DFT results

According to r²SCAN+rVV10, Na2K2OI2 [No. 139] has a conduction-band effective mass of 0.33 m_0.

According to DFT-PBE, SrAl6HfO12 [C2] (+1.5% biaxial strain in the (001) plane, other dimensions held) has a conduction-band effective mass of 0.62 m_0.

According to RPBE, Sn3GeSi2N8 [No. 6] has a conduction-band effective mass of 0.26 m_0.

According to DFT (LDA), Zn3Cd4BeTe8 [No. 6] has a conduction-band effective mass of 0.09 m_0.

According to r²SCAN+D3(BJ), SnTiS4 [No. 156] has a conduction-band effective mass of 0.89 m_0.

At the DFT-PBE level, HfZrSe4 [P21/m] shows a conduction-band effective mass of 0.34 m_0.

According to optB88-vdW, gamma-GaSe [No. 160] has a conduction-band effective mass of 0.09 m_0. Experiment gives GaSe (phase not stated) an electron mass of 1.6 m_e (along c).

At the DFT (LDA) level, SnSi3O8 [No. 5] (at 3 GPa) shows a conduction-band effective mass of 0.56 m_0.

At the RPBE level, ScSi2NbO8 [I-4m2] (+3.6% biaxial strain in the (001) plane, other dimensions held) shows a conduction-band effective mass of 2.33 m_0.

At the DFT (r2SCAN) level, Ti2HfSiO8 [No. 47] shows a conduction-band effective mass of 1.01 m_0.

At the DFT-PBE level, a sheet of GeO shows a conduction-band effective mass of 0.73 m_0.

According to rev-vdW-DF2, ReW2NbTe8 [No. 25] has a conduction-band effective mass of 2.07 m_0.